- RuCo in Pmma, No. 51: DFT (PBEsol) net spin moment 0.29 μB per atom
- Co3Pt2 in P-3m1, +1.5% biaxial strain in the (0001) plane, other dimensions held: PBEsol+SOC net spin moment 1.09 μB per atom
- CrPd3 in I4/mmm, No. 139, at 10 GPa: DFT (r2SCAN) net spin moment 0.83 μB per atom
- ZrMnIrSn in F-43m, No. 216, using the TiMnIrSn cell parameters: DFT (r2SCAN) (remark: doubtful) net spin moment 0.79 μB per atom